* CaB₂Se₄ in I4/m, #87: PET-OMAD-S (machine-learned potential) wavenumber of the lowest-lying optical phonon at the Brillouin zone centre (negative if imaginary) -100.7 1/cm
* ZrAgZn2 in Fm-3m: N12 wavenumber of the lowest-lying optical phonon at the Brillouin zone centre (negative if imaginary) 129.4 1/cm, spectral reflectance at 589 nm 48.28 %, n at 589 nm 3.002, extinction coefficient at 589 nm 2.683, n at 193 nm 1.592, extinction coefficient at 193 nm 2.605
* AgGa₃As₂Te₂ in P4̄m2, #115: PET-MAD-S 1.6 (machine-learned potential) wavenumber of the lowest-lying optical phonon at the Brillouin zone centre (negative if imaginary) 32.66 1/cm
* KBiRu₂O₆ in P4/mmm, #123: SevenNet-l3i5 (machine-learned potential) wavenumber of the lowest-lying optical phonon at the Brillouin zone centre (negative if imaginary) -133.9 1/cm
* Cs₃H₂F in Immm, #71: PET-MAD-S 1.6 (machine-learned potential) wavenumber of the lowest-lying optical phonon at the Brillouin zone centre (negative if imaginary) 41.01 1/cm
* GaAl₄PAs₄ in Imm2, #44: MACE-MPA-0 (machine-learned potential) wavenumber of the lowest-lying optical phonon at the Brillouin zone centre (negative if imaginary) 67.51 1/cm
* TlPtAsO₆ in P312, #149: MACE-MPA-0 (machine-learned potential) wavenumber of the lowest-lying optical phonon at the Brillouin zone centre (negative if imaginary) 82.73 1/cm
* Sr₆CTeCl₆ in P4/mmm, #123: PET-OMat-S (machine-learned potential) wavenumber of the lowest-lying optical phonon at the Brillouin zone centre (negative if imaginary) -115.5 1/cm
* Pt₅Cu₃ in P4/mmm, #123: GGA-PBEsol wavenumber of the lowest-lying optical phonon at the Brillouin zone centre (negative if imaginary) 47.29 1/cm
* InAlBP3 in Imm2: MACE-MPA-0 (machine-learned potential) wavenumber of the lowest-lying optical phonon at the Brillouin zone centre (negative if imaginary) 71.28 1/cm
* LuAu₂ in P6/mmm, #191, +1.2% [0001] uniaxial strain: GGA-PBEsol wavenumber of the lowest-lying optical phonon at the Brillouin zone centre (negative if imaginary) 48.19 1/cm
* AuCuZn2 in Pmmn: r²SCAN wavenumber of the lowest-lying optical phonon at the Brillouin zone centre (negative if imaginary) 59.24 1/cm
* Cd₂ZnS₂Te in P3m1, #156: LDA wavenumber of the lowest-lying optical phonon at the Brillouin zone centre (negative if imaginary) 26.98 1/cm
* CSe2 in P42/mnm, at 6 GPa: r2SCAN+rVV10 wavenumber of the lowest-lying optical phonon at the Brillouin zone centre (negative if imaginary) 65.19 1/cm
* CaIn2Bi in P4/mmm: PET-MAD-S 1.6 (machine-learned potential) wavenumber of the lowest-lying optical phonon at the Brillouin zone centre (negative if imaginary) -37.96 1/cm
* ZrNbGa in I4/mmm, #139: PET-OMAD-S (machine-learned potential) wavenumber of the lowest-lying optical phonon at the Brillouin zone centre (negative if imaginary) 94.74 1/cm
* YInTeSe in R3m, #160: SevenNet-0 (machine-learned potential) wavenumber of the lowest-lying optical phonon at the Brillouin zone centre (negative if imaginary) 37.43 1/cm
* Hf₃IrAu₂Al₃ in P6̄2m, #189: PET-OMat-S (machine-learned potential) wavenumber of the lowest-lying optical phonon at the Brillouin zone centre (negative if imaginary) 91.68 1/cm
* monoclinic benzene (C₆H₆): PET-OMAD-S+D3(BJ) (machine-learned potential) wavenumber of the lowest-lying optical phonon at the Brillouin zone centre (negative if imaginary) 49.27 1/cm
* Rb₃KHg₂Pb₂ in Pm, #6: PET-OMAD-S (machine-learned potential) wavenumber of the lowest-lying optical phonon at the Brillouin zone centre (negative if imaginary) 28.48 1/cm
* BeFe₂Si in P4/mmm, #123: GGA-PBEsol (remark: doubtful: differences from other cells or methods may come from unequal k-meshes, smearings or other settings) wavenumber of the lowest-lying optical phonon at the Brillouin zone centre (negative if imaginary) 219.7 1/cm
* C₁₀Br₈N₂ in P2₁/c, #14, pressure: 2 GPa: r2SCAN+D3(BJ) wavenumber of the lowest-lying optical phonon at the Brillouin zone centre (negative if imaginary) 24.00 1/cm
* RuNi₃Cu₃Al in R3m, #160: PET-OMat-S (machine-learned potential) wavenumber of the lowest-lying optical phonon at the Brillouin zone centre (negative if imaginary) 95.12 1/cm
* Nb8Ru3Cu5 in P4mm: MACE-MPA-0 (machine-learned potential) wavenumber of the lowest-lying optical phonon at the Brillouin zone centre (negative if imaginary) 17.90 1/cm
* GaAl₅P₄Sb₂ in Cm, #8: PET-OMAD-S+D3(BJ) (machine-learned potential) wavenumber of the lowest-lying optical phonon at the Brillouin zone centre (negative if imaginary) 44.14 1/cm
* Y₃MnFeSb₃O₁₄ in R3̄m, #166: PET-OMat-S (machine-learned potential) wavenumber of the lowest-lying optical phonon at the Brillouin zone centre (negative if imaginary) 21.76 1/cm
* AuNi₂InSb in P3m1, #156: PET-OMat-S (machine-learned potential) wavenumber of the lowest-lying optical phonon at the Brillouin zone centre (negative if imaginary) 59.04 1/cm
* Zr₃Rh₂Pt in P4/mmm, #123: GGA-PBEsol wavenumber of the lowest-lying optical phonon at the Brillouin zone centre (negative if imaginary) 44.03 1/cm
* BaLaTi₂N₅ in P4/mmm, #123: GGA-PBEsol wavenumber of the lowest-lying optical phonon at the Brillouin zone centre (negative if imaginary) 110.4 1/cm
* In2AlGaS4 in P1: PET-OMAD-S (machine-learned potential) wavenumber of the lowest-lying optical phonon at the Brillouin zone centre (negative if imaginary) 17.04 1/cm
* In4NPAs2 in P3m1: GFN1-xTB (tight binding) wavenumber of the lowest-lying optical phonon at the Brillouin zone centre (negative if imaginary) 16.86 1/cm
* Pb₄H₆Cl₁₀Si₄ in P1̄, #2, pressure: 3 GPa: rVV10 wavenumber of the lowest-lying optical phonon at the Brillouin zone centre (negative if imaginary) 23.42 1/cm